Computed values

Crystal	Case	Theory	Remark	Bader effective charge of the Ta being attacked [e]	Bader charge of the leaving oxygen [e]
a-Ta2O5	reaction Ta-O + H2S → Ta-SH + H-O of one molecule with one Ta-O bond, clean site, no molecule yet, reactive Ta–O bond of 1.94 Å, one chosen for a low product, attacked Ta bound to 6 O, leaving O bound to 2 Ta, angle 133° to the bond	r²SCAN+rVV10	a learned potential made the glass	3.00	-1.15